Computed values

With r2SCAN+rVV10, we obtain for the ligand transfer F* + AlCl(CH3)2 → CH3* + AlFCl(CH3), which hands CH3 to the added Zr atom (originally bonded to 6 F) on β-ZrF₄(100) with one extra ZrF₄ unit (A = 1.54 nm² per surface cell) (remark: a surface atom is also pulled from its site; the product has a lower form) a bond distance of the new C–Zr bond in the final state of 2.19 Å.